Calculated properties

crystal & system & theory & remark & result \\
\hline
free pair of neutral oxygen and technetium atoms & for the lowest-energy unrestricted determinant found & scalar-relativistic CCSD(T) & unlike r2SCAN's & number of unpaired electrons (n$_α$ − n$_β$) at r = 1.5 Å 1 \\
free pair of neutral lithium and bismuth atoms & for the lowest-energy unrestricted determinant found & scalar-relativistic CCSD(T) & unlike r2SCAN's & number of unpaired electrons (n$_α$ − n$_β$) at r = 1.6 Å 0.00 \\
free pair of neutral sodium and krypton atoms & for the lowest-energy unrestricted determinant found & scalar-relativistic r²SCAN & - & number of unpaired electrons (n$_α$ − n$_β$) at r = 3 Å 1; number of unpaired electrons (n$_α$ − n$_β$) at r = 3.25 Å 1; number of unpaired electrons (n$_α$ − n$_β$) at r = 3.5 Å 1 \\
free pair of neutral nickel and hafnium atoms & for the lowest-energy unrestricted determinant found & scalar-relativistic MP2 & unlike r2SCAN's & number of unpaired electrons (n$_α$ − n$_β$) at r = 1.6 Å 0.00; number of unpaired electrons (n$_α$ − n$_β$) at r = 1.8 Å 0.00 \\
free pair of neutral palladium and cesium atoms & for the lowest-energy unrestricted determinant found & scalar-relativistic LDA & unlike r2SCAN's & number of unpaired electrons (n$_α$ − n$_β$) at r = 0.8 Å 1 \\
free pair of neutral barium and lanthanum atoms & for the lowest-energy unrestricted determinant found & scalar-relativistic ωB97M-V & unlike r2SCAN's & number of unpaired electrons (n$_α$ − n$_β$) at r = 0.4 Å 1; number of unpaired electrons (n$_α$ − n$_β$) at r = 0.7 Å 3; number of unpaired electrons (n$_α$ − n$_β$) at r = 1.5 Å 3; number of unpaired electrons (n$_α$ − n$_β$) at r = 1.6 Å 3; number of unpaired electrons (n$_α$ − n$_β$) at r = 2.2 Å 1; number of unpaired electrons (n$_α$ − n$_β$) at r = 2.4 Å 1 \\
free pair of neutral oxygen and calcium atoms & for the lowest-energy unrestricted determinant found & scalar-relativistic PBE0 & unlike r2SCAN's & number of unpaired electrons (n$_α$ − n$_β$) at r = 0.4 Å 2; number of unpaired electrons (n$_α$ − n$_β$) at r = 0.45 Å 2 \\
an isolated pair of neutral Ar and In atoms & lowest electronic state found, spin-unrestricted & scalar-relativistic r²SCAN & - & number of unpaired electrons (n$_α$ − n$_β$) at r = 3.25 Å 1 \\
an isolated pair of neutral Xe and Au atoms & lowest electronic state found, spin-unrestricted & scalar-relativistic r²SCAN & spin-contaminated, so the true ground state's may differ & number of unpaired electrons (n$_α$ − n$_β$) at r = 0.9 Å 1 \\
free pair of neutral calcium and germanium atoms & for the lowest-energy unrestricted determinant found & scalar-relativistic ωB97M-V & unlike r2SCAN's & number of unpaired electrons (n$_α$ − n$_β$) at r = 0.45 Å 2; number of unpaired electrons (n$_α$ − n$_β$) at r = 0.5 Å 2; number of unpaired electrons (n$_α$ − n$_β$) at r = 0.9 Å 0.00 \\
an isolated pair of neutral Br and Tl atoms & lowest electronic state found, spin-unrestricted & scalar-relativistic ωB97M-V & unlike r2SCAN's & number of unpaired electrons (n$_α$ − n$_β$) at r = 0.45 Å 2; number of unpaired electrons (n$_α$ − n$_β$) at r = 0.5 Å 2; number of unpaired electrons (n$_α$ − n$_β$) at r = 0.6 Å 0.00; number of unpaired electrons (n$_α$ − n$_β$) at r = 0.7 Å 0.00 \\
free pair of neutral scandium and zinc atoms & for the lowest-energy unrestricted determinant found & scalar-relativistic Hartree-Fock & unlike r2SCAN's & number of unpaired electrons (n$_α$ − n$_β$) at r = 0.45 Å 1; number of unpaired electrons (n$_α$ − n$_β$) at r = 2.6 Å 1 \\
an isolated pair of neutral Cu and Ba atoms & lowest electronic state found, spin-unrestricted & scalar-relativistic r²SCAN & - & number of unpaired electrons (n$_α$ − n$_β$) at r = 1.3 Å 1; number of unpaired electrons (n$_α$ − n$_β$) at r = 1.4 Å 1; number of unpaired electrons (n$_α$ − n$_β$) at r = 1.5 Å 1; number of unpaired electrons (n$_α$ − n$_β$) at r = 1.6 Å 1; number of unpaired electrons (n$_α$ − n$_β$) at r = 1.8 Å 1; number of unpaired electrons (n$_α$ − n$_β$) at r = 2 Å 1 \\
free pair of neutral beryllium and magnesium atoms & for the lowest-energy unrestricted determinant found & scalar-relativistic r²SCAN & spin-contaminated, so the true ground state's may differ & number of unpaired electrons (n$_α$ − n$_β$) at r = 0.3 Å 2; number of unpaired electrons (n$_α$ − n$_β$) at r = 2.2 Å 0.00; number of unpaired electrons (n$_α$ − n$_β$) at r = 2.4 Å 0.00; number of unpaired electrons (n$_α$ − n$_β$) at r = 2.6 Å 0.00 \\
free pair of neutral potassium and bromine atoms & for the lowest-energy unrestricted determinant found & scalar-relativistic CCSD(T) & unlike r2SCAN's & number of unpaired electrons (n$_α$ − n$_β$) at r = 1.1 Å 0.00 \\
free pair of neutral manganese and arsenic atoms & for the lowest-energy unrestricted determinant found & scalar-relativistic MP2 & unlike r2SCAN's & number of unpaired electrons (n$_α$ − n$_β$) at r = 1.3 Å 6; number of unpaired electrons (n$_α$ − n$_β$) at r = 1.4 Å 0.00; number of unpaired electrons (n$_α$ − n$_β$) at r = 1.5 Å 0.00; number of unpaired electrons (n$_α$ − n$_β$) at r = 1.6 Å 2 \\